Simulation summary

## Ni<sub>5</sub>CuIn<sub>2</sub> intermetallic [R-3m]
PET-OMat-S (machine-learned potential) results
C11: 227.8 GPa
C12: 123.7 GPa
C13: 91.64 GPa
C33: 260.6 GPa
C44: 19.45 GPa

## RuNi<sub>7</sub>Ge<sub>4</sub> (ruthenium nickel germanide) [P-3m1]
SevenNet-0 (machine-learned potential) results
remark: without LO-TO splitting
highest phonon wavenumber at q = 0 (without LO–TO splitting): 256 1/cm

## Lu2Ni2O7 [Fd-3m]
BEEF-vdW results
calculated energy band gap: 0.4 eV

## Ag<sub>15</sub>P<sub>4</sub>S<sub>16</sub>Cl<sub>3</sub> [I-43d], +3% biaxial strain in the (110) plane, other dimensions held
hybrid DFT (HSE06) results
average nearest-neighbour interatomic distance: 2.332 Å
minimum distance from Cl to its nearest neighbors: 2.687 Å
longest Cl bond length in the first coordination shell: 2.698 Å

## Sc<sub>8</sub>C<sub>4</sub>S<sub>2</sub>TeSe [Imm2]
SG4 results
mean density of states in a window of roughly ±0.4 eV centred on E<sub>F</sub>: 0.177 states/eV per atom

## K<sub>2</sub>CaPbBr<sub>6</sub> (potassium calcium lead bromide) [Fm-3m]
PBEsol+D3(BJ) results
average electron effective mass: 0.42 m0

## Au<sub>4</sub>Ni intermetallic [I4/mmm]
DFT (PBEsol) results
calculated energy band gap: 0.0 eV

## CSe<sub>2</sub> [Cmce], at 0.5 GPa
DD-r2SCANH results
calculated energy band gap: 3.8 eV

## Sn<sub>2</sub>Na<sub>4</sub>Ba<sub>2</sub>SeS<sub>5</sub>Te<sub>2</sub> [Cm]
DFT (PBEsol) results
crystallographic density D<sub>x</sub>: 4.209 g/cm^3
average nearest-neighbour interatomic distance: 2.657 Å
lattice parameter a: 11.00 Å
lattice constant b: 9.665 Å
c: 8.150 Å
cell angle beta (conventional cell): 90.45 °

## Ca<sub>2</sub>Pd<sub>6</sub>Ga intermetallic [C2/m], -2% uniaxial strain along [100]
DFT (PBEsol) results
volume: 18 Å³ per atom

## SbPbF7 [P-1], at 1 GPa
r2SCAN+rVV10 results
m<sub>h</sub>* (harmonic average over directions): 2.949 m0

## SnS<sub>2</sub> (tin sulfide) [P2<sub>1</sub>/c]
r2SCANh+SOC results
calculated direct gap E<sub>g</sub>,dir: 3.061 eV
experiment: SnS2 (CdI2 type (C6), P-3m1): smallest direct gap = 2.88 eV (direct transition, optical absorption)